ωB97M-V without VV10//ωB97X-D3(BJ) gives gaseous IrCp(CO)(SMe2) (name: carbonyl(cyclopentadienyl)(dimethyl sulfide)iridium) (remark: not checked against measurements) a mean static electronic polarizability of 22.8 Å³.
ωB97M-V without VV10//ωB97X-D3(BJ) gives gaseous SnCl3(NC4H8) (name: trichloro(pyrrolidino)tin) (remark: not checked against measurements) a mean static electronic polarizability of 19.8 Å³.
ωB97M-V without VV10//ωB97X-D3(BJ) predicts that gaseous MnO (name: manganese monoxide) (remark: not checked against measurements) has a mean static electronic polarizability of 7.15 Å³.
ωB97M-V without VV10//ωB97X-D3(BJ) predicts that gaseous SiEtF (name: ethylfluorosilicon) (remark: not checked against measurements) has a mean static electronic polarizability of 8.52 Å³.
ωB97M-V without VV10//ωB97X-D3(BJ) predicts that gaseous MnCp (name: (cyclopentadienyl)manganese) (remark: not checked against measurements) has a mean static electronic polarizability of 14.3 Å³.
ωB97M-V without VV10//ωB97X-D3(BJ) predicts that gaseous GeMe3(NEt2) (name: (diethylamino)trimethylgermane) (remark: not checked against measurements) has a mean static electronic polarizability of 18.9 Å³.
ωB97M-V without VV10//ωB97X-D3(BJ) predicts that gaseous AlH2(NEt2) (name: (diethylamido)dihydridoaluminium) (remark: not checked against measurements) has a mean static electronic polarizability of 13.3 Å³.
ωB97M-V without VV10//ωB97X-D3(BJ) gives gaseous Ag(N2) (name: (dinitrogen)silver) (remark: not checked against measurements) a mean static electronic polarizability of 10.6 Å³.
ωB97M-V without VV10//ωB97X-D3(BJ) predicts that gaseous AsH2(SMe) (name: (methanethiolato)arsine) (remark: not checked against measurements) has a mean static electronic polarizability of 10.2 Å³.
ωB97M-V without VV10//ωB97X-D3(BJ) predicts that gaseous CH2FI (name: fluoroiodomethane) (remark: not checked against measurements) has a mean static electronic polarizability of 7.46 Å³.
ωB97M-V without VV10//ωB97X-D3(BJ) gives gaseous AlPhCl2 (name: dichloro(phenyl)aluminium) (remark: not checked against measurements) a mean static electronic polarizability of 18.0 Å³.
ωB97M-V without VV10//ωB97X-D3(BJ) predicts that gaseous Ru(allyl)2(CO)2 (name: bis(allyl)dicarbonylruthenium) (remark: not checked against measurements) has a mean static electronic polarizability of 20.1 Å³.